We ran r²SCAN on Ta2NiAl3 (P6_3/mmc) and found that its resistivity from phonons at 300 K (in the basal plane) is 31.55 μΩ cm, its resistivity from phonons at 300 K (along c) is 9.446 μΩ cm, its electron-phonon coupling constant λ is 0.143 and its electrons' mean free path at 300 K is 13.65 nm.

When Ca2Cu3Sb (R-3m) (lattice parameters set to Ca2Pd3Sb values) is calculated with PBEsol, the resistivity from phonons at 300 K (in the basal plane) is 54.24 μΩ cm, the resistivity from phonons at 300 K (along c) is 25.96 μΩ cm, the electron-phonon coupling constant λ is 0.602 and the electrons' mean free path at 300 K is 4.079 nm.

When ZrNb3Al2C2 (P3m1) is calculated with r²SCAN, the resistivity from phonons at 300 K (in the basal plane) is 23.44 μΩ cm, the resistivity from phonons at 300 K (along c) is 84.93 μΩ cm, the electron-phonon coupling constant λ is 0.389 and the electrons' mean free path at 300 K is 6.226 nm.

In experiments on unstrained HfSi2 (orthorhombic, Cmcm), the resistivity is 60 μΩ cm (298 K). We ran PBEsol on HfSi2 (P6_422) (lattice parameters set to TaSi2 values) and found that its resistivity from phonons at 300 K (in the basal plane) is 11.45 μΩ cm, its resistivity from phonons at 300 K (along c) is 15.21 μΩ cm, its electron-phonon coupling constant λ is 0.343 and its electrons' mean free path at 300 K is 10.39 nm.

We ran r²SCAN on Mg2Si (P4/nmm) and found that its resistivity from phonons at 300 K (in the basal plane) is 34.61 μΩ cm, its resistivity from phonons at 300 K (along c) is 78.39 μΩ cm, its electron-phonon coupling constant λ is 0.575 and its electrons' mean free path at 300 K is 5.418 nm.

When Sr2Pt3Sn (R-3m) is calculated with r²SCAN, the resistivity from phonons at 300 K (in the basal plane) is 29.91 μΩ cm, the resistivity from phonons at 300 K (along c) is 12.29 μΩ cm, the electron-phonon coupling constant λ is 0.451 and the electrons' mean free path at 300 K is 6.898 nm.

We ran r²SCAN on ZrTaNb (I4mm) (on the lattice of TiTaNb) (remark: doubtful) and found that its resistivity from phonons at 300 K (in the basal plane) is 44.82 μΩ cm, its resistivity from phonons at 300 K (along c) is 64.35 μΩ cm, its electron-phonon coupling constant λ is 1.783 and its electrons' mean free path at 300 K is 1.376 nm.

When Ti4C3 (I4/mmm) is calculated with r²SCAN, the resistivity from phonons at 300 K (in the basal plane) is 36.76 μΩ cm, the resistivity from phonons at 300 K (along c) is 29.98 μΩ cm, the electron-phonon coupling constant λ is 0.329 and the electrons' mean free path at 300 K is 6.566 nm.